Computed values

We ran RPBE on rescaled rev-vdW-DF2 geometries on Sb in place of one Mo atom 4.6 Å below the Mo(100) surface (remark: the same calculation in rev-vdW-DF2 missed its lab check on pure metals) and found that its ΔE_sub (Sb from SbH₃(g) − 3/2 H₂(g), Mo to Mo(s)) is 0.20 eV.
We ran PBEsol on r2SCAN geometries on Au_W substitutional defect in amorphous W₅₀Si₂₀N₃₀ (mean across local environments, one per site) (remark: not checked against measurements; a learned potential made the glass) and found that its formation energy of the substitutional atom, bulk Au and W references is 1.79 eV.